Calculated properties

compound & symmetry & theory & bulk modulus [GPa] \\
\hline
Lu8Sc7In4HfN20 & R3m, rhombohedral & r2SCAN & 200 \\
SrMn2N4 & I422, tetragonal & r2SCAN & 71 \\
Ti10O19 & P-1, triclinic & r2SCAN & 212 \\
HfAsSe & P4/nmm, tetragonal & r2SCAN+rVV10 & 115 \\
Mn13Si2 & P-1, triclinic & r2SCAN & 58 \\
GeAs & I4mm & r2SCAN & 72 \\
LiSr2Si3 & Fddd, orthorhombic & r2SCAN & 48 \\
Ga3RhO6 & P21/c & r2SCAN & 181 \\
Ti3C2O2 & R-3m, rhombohedral & r2SCAN & 84 \\
Pt19Ag6Au5B4 & Cm, monoclinic & r2SCAN & 198 \\
NaSr4B3N6 & Im-3m, cubic & PBEsol & 79 \\
BaPt4P6 & C2/c, monoclinic & r2SCAN & 150 \\
Ni5Zn3Ga2 & C2/m, monoclinic & r2SCAN & 173 \\
SiP2O7NH3 & P3, trigonal & r2SCAN+rVV10 & 65 \\
NaGdCd10O8S4 & P1, triclinic & r2SCAN & 64 \\
Bi9VO16 & P4/n & r2SCAN & 54 \\
Sc4Nb4F27 & P-1, triclinic & r2SCAN & 52 \\
Zr2SiAsS2 & P-4m2, tetragonal & r2SCAN & 126 \\
κ-Co3AlC & - & r2SCAN & 224 \\
Ca11MgGa8Al3Si12AsN36 & P1 & r2SCAN & 170 \\
Sr5Mn5O13 & P4/m, tetragonal & r2SCAN+U & 134 \\
Ba3Bi2Se6 & C2/m, monoclinic & r2SCAN+rVV10 & 42 \\
Tl2CdTe4 & I-4, tetragonal & r2SCAN+rVV10 & 27 \\
KLi3Ba2Y2ZrO9 & C2221, orthorhombic & r2SCAN & 93 \\